DFT results

Q: What does PBEsol at r2SCAN's lattice give for N on Si's site next to interstitial C in diamond cubic Si (Fd-3m) (charge -1, C1 symmetry)?
A: The mean N–Si distance over 3 neighbors of the defect N atom in a 64-site cell with one k-point is 1.777 Å and the mean C–Si distance over 4 neighbors of the defect C atom in a 64-site cell with one k-point is 1.976 Å.